Calculated properties

chalcopyrite silver aluminum disulfide, Ni at the Ag position (Ni(Ag)), 1 in 8 / HSE06 / calculated largest energy gap near the Fermi level 2.552 eV / calculated gap between the highest occupied and lowest unoccupied levels 2.552 eV / total spin moment per cell 1 Bohr magnetons / highest spin magnetic moment among all atomic sites 0.936 Bohr magnetons [observed: undoped AgAlS2 (chalcopyrite, I-42d): band gap 3.13 eV]
NaMnCl3 (R-3) / r2SCAN / highest spin magnetic moment among all atomic sites 4.574 Bohr magnetons
Al2Se5 (C2/m), neutral native Al interstitial (Al(i)), 35-atom cell / HSE06+D3(BJ) / calculated largest energy gap near the Fermi level 1.598 eV / calculated gap between the highest occupied and lowest unoccupied levels 0.000 eV
(110)-oriented Ba2SrMg surface (P4/mmm), 9.2 Å film / r2SCAN+SOC / electron work function 2.5 eV
CaMgTaN3 (P21/m) / PET-MAD-S 1.6 (machine-learned potential) / Voigt–Reuss–Hill shear modulus 97.39 GPa / VRH-averaged elastic modulus E 238.5 GPa / ν_VRH 0.225 / longitudinal wave speed cL in a polycrystal 6.358 km s⁻¹ / polycrystalline shear wave velocity 3.790 km s⁻¹ / ΘD (elastic) 549.7 K
(100)-oriented Ga8Al3 surface (C2/m), 8.5 Å film / r2SCAN (remark: doubtful: the cells may differ in a second way, such as a distortion that only some of them made, so their differences needn't come from the stated change) / DOS near EF (about ±0.2 eV) 0.312 states/eV per atom
(110)-oriented RhCu4Al5 surface (P4/m), 13.9 Å film / vdW-DF-C09 (remark: doubtful) / DOS near EF (about ±0.2 eV) 0.312 states/eV per atom
CaPbTi2O6 (P4mm), neutral Ca on the Ti site (Ca(Ti)) (site 2 of 2), 40-atom cell / BLYP / total spin moment per cell 0.001 Bohr magnetons / highest spin magnetic moment among all atomic sites 0.000 Bohr magnetons
FeCoMn4 (P21/m) / PBEsol (remark: doubtful) / average distance d_avg from Fe to the 12 nearest atoms 2.452 angstrom
Rb3SF (Pm-3m) / PET-MAD-S 1.6+D3(BJ) (machine-learned potential) / Voigt–Reuss–Hill shear modulus 12.52 GPa / VRH-averaged elastic modulus E 32.31 GPa / C11 59.79 GPa / C12 8.69 GPa / C44 7.42 GPa / ν_VRH 0.291
Nb6NiAu (Pm-3), Pt at the Ni position (Pt(Ni)), 1 in 4 / r2SCAN / energy of substitution -1.7 eV
AcLaS4 (Cm) / HSE06 / closest atom–atom distance 2.110 angstrom